- Er-substituted polar orthorhombic HfO2 with Er on 18.8% of cation sites and 4.69% of the O sites vacant to compensate it, σ = 0, Hf26Er6O61 SQS (one configuration), monodomain, direction 1 = longest axis, direction 3 = +P defined from the fluorite structure: r2SCAN+rVV10 (remark: not checked against measurements; the polar phase is strongly distorted) piezoelectric coefficient d31 3.5 pm/V, piezoelectric coefficient d32 -0.5 pm/V, piezoelectric coefficient d15 6.0 pm/V, piezoelectric coefficient d24 9.4 pm/V
- substrate-free HfO2 film 8 cation layers thick, cut parallel to the (011) plane of the monoclinic P21/c crystal, NH3 uptake: 3 per 37 Å² per face: r2SCAN+rVV10 (remark: not checked against measurements; sensitive to the arrangement of H) percent change in the distance between cation planes 1 and 2 with respect to the bulk (counting from the side with the higher vacuum level) -2.9 %, percent change in the distance between cation planes 2 and 3 with respect to the bulk (counting from the side with the higher vacuum level) 1.0 %, percent change in the distance between cation planes 3 and 4 with respect to the bulk (counting from the side with the higher vacuum level) -0.3 %, percent change in the distance between cation planes 4 and 5 with respect to the bulk (counting from the side with the higher vacuum level) 0.4 %, percent change in the distance between cation planes 5 and 6 with respect to the bulk (counting from the side with the higher vacuum level) 0.0 %, percent change in the distance between cation planes 6 and 7 with respect to the bulk (counting from the side with the higher vacuum level) 0.5 %